Calculated properties

| Crystal | System | Method | Remark | log10 of the Ru(0001)/HfO2 uptake rate ratio at 350 °C |
|---|---|---|---|---|
| Ru(0001) (clean) vs. a-HfO2 (6.7 OH nm⁻²) | initial uptake of bis(ethylcyclopentadienyl)ruthenium after the inhibitor butanal (100 Pa; a layer with a one-molecule gap in each cell wherever it stays), precursor partial pressure 10 Pa | transition-state theory on optB88-vdW//r²SCAN+rVV10 (no better than guessing on published processes) | r2SCAN+rVV10 missed its lab check on sticking probabilities; first steps on ideal surfaces, not a film's selectivity; one patch of a glass that a learned potential made; this approach missed its lab check on selectivity; uptake on HfO2 is rough; uptake on Ru(0001) may be too high | 9.3 |